Q: What does r2SCAN+SOC give for Ge(In) in Al4 Au3 Ca2 In1 (P-4m2) (1-in-4 replacement)?
A: The ΔE_sub is -0.09 eV.

Q: What does r2SCAN+rVV10 give for the (111) surface of Cu3Si (Pm-3m) (10.4 Å film)?
A: The computed band-gap energy is 0.00 eV.

Q: What does GGA-PBEsol give for the (100) facet of Ag1 N2 Na1 O4 (Fdd2) (film 9.6 angstroms in thickness)?
A: The conduction band minimum below the vacuum level is 3.56 eV.

Task: estimate the TPSS result for the (110) facet of Mg1 N2 Sn1 (I-42d) (film 6.8 angstroms in thickness).
Answer: conduction band minimum below the vacuum level 4.14 eV

Q: What does r2SCAN+SOC give for the (001) surface of Pt8Te (I4/mmm) (4.0 Å film) (remark: doubtful: it includes the strain energy of another functional's geometry)?
A: The surface energy is 1.61 J m⁻².

Q: What does GW (G0W0 from r2SCAN) give for a neutral Se vacancy (site 2 of 3) in Pb5SSe3Te (Cm) (30-atom cell)?
A: The computed maximum bandgap in the neighbourhood of the Fermi energy is 0.626 eV and the computed highest occupied to lowest unoccupied eigenvalue gap is 0.626 eV.

Task: estimate the HSEsol result for C(B)^0 in B2 C1 V5 (I4/mcm) (cell size N_atoms = 32).
Answer: electronic DOS in a window of about ±0.4 eV centered on the Fermi energy 0.267 states/eV per atom

Q: What does HSE give for Al(Ge) in Ge1 La1 Pt1 Si1 (P2_1/m) (1-in-8 replacement)?
A: The electronic DOS in a window of about ±0.4 eV centered on the Fermi energy is 0.306 states/eV per atom.

Q: What does optB86b-vdW give for the (10-10) facet of Hf2 N3 Sc1 (P-3m1) (film 13.7 angstroms in thickness) (remark: doubtful: it includes the strain energy of another functional's geometry)?
A: The surface energy is 3.40 J m⁻².

Q: What does rev-vdW-DF2 give for an ultrathin sheet of At2 Br1 (C2) (3L)?
A: The computed smallest valence-to-conduction band gap at the same k-point is 0.859 eV.

Task: estimate the GGA-PBEsol result for a (11-20) film of Mg2InN (about 8 Å thick (on the ordered crystal's own axes), with Al for the outermost In).
Answer: vacuum work function 3.93 eV

Q: What does HSE give for the (001) facet of As1 Cr1 Te1 (P2_13) (film 9.4 angstroms in thickness)?
A: The maximum site-projected spin moment is 3.271 Bohr magnetons.

Q: What does PET-OMat-S (machine-learned potential) give for C1 Cu1 Nb2 (P6_3/mmc)?
A: The lowest optical-branch frequency at the BZ center (negative for an imaginary mode) is 48.68 1/cm.

Task: estimate the optPBE-vdW result for Ni3 Pt1 Si6 V2 (Fmm2) (remark: doubtful: it includes the strain energy of another functional's geometry).
Answer: ΔH_mix relative to VNi2Si3 (P-4m2) and VPt2Si3 (P-4m2) 7.957 meV per atom

Task: estimate the HSE result for F(O) in Cs3 O4 Pt1 (I4/mmm) (1-in-16 replacement) (remark: doubtful: the cells may differ in a second way, such as a distortion that only some of them made, so their differences needn't come from the stated change).
Answer: electronic DOS in a window of about ±0.4 eV centered on the Fermi energy 0.487 states/eV per atom

Q: What does HSE give for In1 Li1 O6 Si2 (C2/c)?
A: The computed smallest valence-to-conduction band gap at the same k-point is 5.816 eV.